1. monoclinic ZrO2 (P21/c): r2SCAN shifted to the HSE06 gap direct absorption onset at α = 1 μm⁻¹ 5.27 eV, calculated offset of the absorption onset above the band gap 0.06 eV, direct absorption onset at α = 10 μm⁻¹ 6.05 eV, optical absorption coefficient for vertical transitions at a wavelength of 589 nm 0.00 per μm, ideal PCE at 0.5 μm absorber thickness (direct transitions only) 0.0 %
2. C13H10BrF3N2O2 (P-1): r2SCAN+rVV10 shifted to the HSE06 gap direct absorption onset at α = 1 μm⁻¹ 3.58 eV, calculated offset of the absorption onset above the band gap 0.08 eV, direct absorption onset at α = 10 μm⁻¹ 3.79 eV, optical absorption coefficient for vertical transitions at a wavelength of 589 nm 0.00 per μm, ideal PCE at 0.5 μm absorber thickness (direct transitions only) 1.0 %
3. C<sub>14</sub>H<sub>14</sub>CdN<sub>4</sub>O<sub>4</sub> (Iba2): r2SCAN+rVV10 shifted to the HSE06 gap direct absorption onset at α = 1 μm⁻¹ 3.92 eV, calculated offset of the absorption onset above the band gap 0.01 eV, direct absorption onset at α = 10 μm⁻¹ 3.93 eV, optical absorption coefficient for vertical transitions at a wavelength of 589 nm 0.00 per μm, ideal PCE at 0.5 μm absorber thickness (direct transitions only) 0.1 %
4. KCuBr<sub>2</sub> (Cmcm): r2SCAN+rVV10 shifted to the HSE06 gap direct absorption onset at α = 1 μm⁻¹ 3.22 eV, calculated offset of the absorption onset above the band gap 0.10 eV, direct absorption onset at α = 10 μm⁻¹ 4.45 eV, optical absorption coefficient for vertical transitions at a wavelength of 589 nm 0.00 per μm, ideal PCE at 0.5 μm absorber thickness (direct transitions only) 2.6 %
5. KSr<sub>2</sub>F<sub>6</sub> (Immm): r2SCAN shifted to the HSE06 gap direct absorption onset at α = 1 μm⁻¹ 3.05 eV, calculated offset of the absorption onset above the band gap 0.24 eV, direct absorption onset at α = 10 μm⁻¹ 5.30 eV, optical absorption coefficient for vertical transitions at a wavelength of 589 nm 0.00 per μm, ideal PCE at 0.5 μm absorber thickness (direct transitions only) 2.7 %
6. FrRb5Zn2O5 (Cm): r2SCAN shifted to the HSE06 gap direct absorption onset at α = 1 μm⁻¹ 2.98 eV, calculated offset of the absorption onset above the band gap 0.13 eV, direct absorption onset at α = 10 μm⁻¹ 4.19 eV, optical absorption coefficient for vertical transitions at a wavelength of 589 nm 0.00 per μm, ideal PCE at 0.5 μm absorber thickness (direct transitions only) 4.6 %
7. BaLaBiO<sub>4</sub> (Imma): r2SCAN shifted to the HSE06 gap direct absorption onset at α = 1 μm⁻¹ 3.82 eV, calculated offset of the absorption onset above the band gap 0.82 eV, direct absorption onset at α = 10 μm⁻¹ 4.32 eV, optical absorption coefficient for vertical transitions at a wavelength of 589 nm 0.00 per μm, ideal PCE at 0.5 μm absorber thickness (direct transitions only) 0.5 %
8. KCrO<sub>3</sub>(IO<sub>3</sub>) (P2<sub>1</sub>/c): r2SCAN+rVV10 shifted to the HSE06 gap direct absorption onset at α = 1 μm⁻¹ 4.17 eV, calculated offset of the absorption onset above the band gap 0.03 eV, direct absorption onset at α = 10 μm⁻¹ 4.26 eV, optical absorption coefficient for vertical transitions at a wavelength of 589 nm 0.00 per μm, ideal PCE at 0.5 μm absorber thickness (direct transitions only) 0.0 %
9. Fr<sub>5</sub>RbF<sub>6</sub> (C2/m): r2SCAN shifted to the HSE06 gap direct absorption onset at α = 1 μm⁻¹ 6.78 eV, calculated offset of the absorption onset above the band gap 0.45 eV, direct absorption onset at α = 10 μm⁻¹ 7.84 eV, optical absorption coefficient for vertical transitions at a wavelength of 589 nm 0.00 per μm, ideal PCE at 0.5 μm absorber thickness (direct transitions only) 0.0 %
10. NaNiP<sub>3</sub>O<sub>9</sub> (R3): r2SCAN+U shifted to the HSE06 gap direct absorption onset at α = 1 μm⁻¹ 6.25 eV, calculated offset of the absorption onset above the band gap 0.04 eV, direct absorption onset at α = 10 μm⁻¹ 7.32 eV, optical absorption coefficient for vertical transitions at a wavelength of 589 nm 0.00 per μm, ideal PCE at 0.5 μm absorber thickness (direct transitions only) 0.0 %
11. C<sub>8</sub>H<sub>18</sub>Cl<sub>6</sub>N<sub>10</sub>P<sub>6</sub> (P-1): r2SCAN+rVV10 shifted to the HSE06 gap direct absorption onset at α = 1 μm⁻¹ 5.09 eV, calculated offset of the absorption onset above the band gap 0.06 eV, direct absorption onset at α = 10 μm⁻¹ 6.60 eV, optical absorption coefficient for vertical transitions at a wavelength of 589 nm 0.00 per μm, ideal PCE at 0.5 μm absorber thickness (direct transitions only) 0.0 %
12. C<sub>9</sub>H<sub>11</sub>MnN<sub>9</sub>O<sub>2</sub> (C2/c): r2SCAN+rVV10 shifted to the HSE06 gap direct absorption onset at α = 1 μm⁻¹ 2.96 eV, calculated offset of the absorption onset above the band gap 0.13 eV, direct absorption onset at α = 10 μm⁻¹ 4.10 eV, optical absorption coefficient for vertical transitions at a wavelength of 589 nm 0.00 per μm, ideal PCE at 0.5 μm absorber thickness (direct transitions only) 3.5 %